DFT results

PBEsol run on hydroxylated β-Ga2O3(010), with 5.8 terminal OH and 5.8 bridging OH per nm², band of the O-H stretch of hydrogen-bonded OH bonded to two Ga (the 3rd highest in wavenumber of 4 such; 2 modes per cell), 1.4 nm² cell (remark: not checked against measurements) finished: infrared band strength per cell for out-of-plane polarisation = 150 km/mol
rev-vdW-DF2 run on Ru_Rh defect 4.3 Å below the Rh(111) surface finished: perpendicular height of ruthenium measured from the outermost atoms of the clean surface = -4.33 Å, shift of Ru from its lattice site = 0.01 Å, minimum Ru–Rh interatomic distance = 2.66 Å, Bader charge on Ru = 0.22 e, maximum relaxation distance of any host atom = 0.02 Å
transition-state theory on optB88-vdW//r2SCAN+rVV10 run on amorphous HfO2 with 6.7 OH per nm², reaction [C5H9O2]* + Hf(NMe2)4 → NMe2* + [C5H9O2]Hf(NMe2)3* (Hf(NMe2)4 = tetrakis(dimethylamido)hafnium) at a full inhibitor layer of pivalic acid (bound by tBuCOOH + OH* → C5H9O2* + H2O; 3.3 per nm²), less one molecule per cell,, 1.19 nm² cell, gas at 10 Pa (remark: not checked against measurements; from a constrained structure, not a true saddle; one patch of a glass that a learned potential made; with estimated vibrations) finished: log10 of the first-order rate constant for reaction of the adsorbed species, in s⁻¹, at 250 °C = -0.8
ωB97X-D3(BJ) run on gaseous Rh(SiH3), name: (silyl)rhodium finished: energy of zero-point vibrations = 0.654 eV, minimum harmonic frequency ω_min = 331 cm⁻¹, max. harmonic vib. freq. = 2188 cm⁻¹